Computed values

the monoclinic polymorph of HfO₂ (space group P21/c) (pinned to the (011) surface mesh of the polar phase at +3% biaxial strain, own lowest-energy film orientation) was studied in LDA (remark: not checked against measurements), where its mean strain-clamped static permittivity, electronic plus ionic equals 19.1, its static permittivity normal to the film (at fixed strain, with its long axis at about 45° to the film's normal, its twofold axis in the film's plane and the normal within its obtuse angle) equals 19.7, its mean optical dielectric constant equals 5.19, its lowest principal low-frequency permittivity at constant strain, electronic plus ionic equals 16.0, its intermediate principal value of the clamped static dielectric tensor equals 20.5 and its largest principal static dielectric constant at fixed strain equals 20.6.
1,3-diisopropylimidazol-2-ylidene adsorbed on amorphous Si3N4 with 4.3 NH2 and 4.3 NH per nm² (2.33 nm² cell) was studied in transition-state theory on ωB97M-V//r2SCAN+rVV10 (remark: not checked against measurements; one patch of a glass that a learned potential made; the slab has a lower form), where its Arrhenius activation energy Ea,des for desorption of the intact molecule, T = 250 °C equals 1.05 eV, its log10 of the rate constant for non-dissociative desorption in s⁻¹ at 150 °C equals 5.1, its log10 of the rate constant for non-dissociative desorption in s⁻¹ at 250 °C equals 7.5, its log10 of the rate constant for non-dissociative desorption in s⁻¹ at 350 °C equals 9.1 and its log10 of the rate constant for non-dissociative desorption in s⁻¹ at 450 °C equals 10.2.
Si–N bond cleavage by aqueous OH⁻ in the silicon nitride cluster model Si(NHSiH₃)F₂-NHSiH₃ (explicit solvation by 3 further H2O, 1 mol dm⁻³ etchant, by an associative mechanism) was studied in ωB97M-V/C-PCM//B3LYP-D4 (remark: this method missed its lab check), where its Gibbs free energy of the reactant complex relative to the separated reactants at 25 °C equals 27.7 kJ/mol, its ΔG_TS1 referenced to the separate reactants (Si–O bond making and H transfer, T = 25 °C) equals 35.7 kJ/mol, its free-energy difference at 25 °C (first intermediate, an adduct, minus separated reactants) equals -52.6 kJ/mol, its G_rel of the 2nd TS (H transfer, 25 °C, reference: reactants at infinite separation) equals 1.6 kJ/mol, its second-intermediate free energy referenced to the free reactants (adduct, 25 °C) equals -2.0 kJ/mol and its Gibbs energy ΔG of the post-reactive complex relative to the reactants at infinite separation (25 °C) equals -74.9 kJ/mol.
isolated Ru atom on a suspended pristine 1T-HfSe₂ monolayer was studied in rev-vdW-DF2 on r2SCAN+rVV10 geometries (remark: not checked against measurements; assumes that the spin changes freely), where its through-plane migration barrier across the sheet from the landing site equals 1.31 eV.
Within r2SCAN+rVV10//rev-vdW-DF2, the reaction CH3C(O)2CHC(CH3)O* + O* → CH3C(O)2CHC(CH2)O* + OH* on Mo(111) (remark: the same calculation in rev-vdW-DF2 missed its lab check) is found to have an activation energy Ea (reference: reactants adsorbed separately) of 0.59 eV.
Cu(cyclo[CCHCHCHCH])(P(CH3)3) adsorbed on Al-terminated θ-CuAl2(001) was studied in optB88-vdW//rev-vdW-DF2 (remark: the same calculation in rev-vdW-DF2 missed its lab check; some starts fell apart, so it may be short-lived), where its formation energy referenced to solid Cu and gas-phase CH₄, PH₃ and H₂ equals 5.75 eV.
The etch reaction SnF4(s) + 2 Hacac(g) → SnF2(acac)2(g) + 2 HF(g) of SnF₄ (bulk) (I4/mmm) was studied in rev-vdW-DF2//r2SCAN+rVV10 (remark: only r2SCAN+rVV10 has a lab check's verdict), where its net reaction energy per atom removed equals 0.71 eV.
A Cl atom (bonded to Hf) of intact adsorbed HfCl4 on bare W(110) (coverage 0.88 per nm²) was studied in r2SCAN ΔSCF on r2SCAN+rVV10 geometries (remark: not checked against measurements), where its initial-state component of the Cl 2p3/2 binding energy shift with respect to Cl bound to Hf in gaseous HfCl₄, vacuum-referenced by adding the adsorbate-free surface's work function equals -0.96 eV.
Pt at the Al position in GaAl₇N₈ (Cm, no. 8) (ordered compound, not a random alloy, Wyckoff site 2a, 4 × N at d_avg = 1.90 Å, Δμi = 0 for every element i (relative to the pure element)) was studied in rev-vdW-DF2 with HSE06 band edges (remark: not checked against measurements), where its formation energy with the Fermi level at midgap equals 7.76 eV and its most stable charge state with the Fermi level at midgap equals 0.00 e.
An O atom (bonded to 1 Ga and 2 Zn at 1.79 to 1.95 Å) in amorphous InGaZnO4 (cooled at 270 K/ps) (defect-free, quenched sample 7) was studied in HSE06 on r2SCAN geometries (remark: such values missed their lab check; a learned potential made the glass), where its ¹⁷O QCC (C_Q) equals 5.40 MHz.
Within CCSD(T)//ωB97X-D3(BJ), the gas-phase DEA reaction TaCl₂Br + e⁻ → TaCl₂ + Br⁻ (remark: not checked against measurements; a ground state's spin is unsure) is found to have a thermochemical threshold Eth(0 K) of 0.72 eV.
Ga in place of one Si atom 2.7 Å below the Si-terminated hexagonal MoSi2(10-11) surface was studied in rev-vdW-DF2, where its height of Ga relative to the top atomic plane of the clean surface equals -2.74 Å, its distance of Ga from the ideal lattice position equals 0.02 Å, its distance from the gallium atom to its nearest molybdenum neighbor equals 2.58 Å, its distance from the gallium atom to its nearest silicon neighbor equals 2.58 Å, its Bader charge on Ga equals 0.06 e and its maximum relaxation distance of any host atom equals 0.06 Å.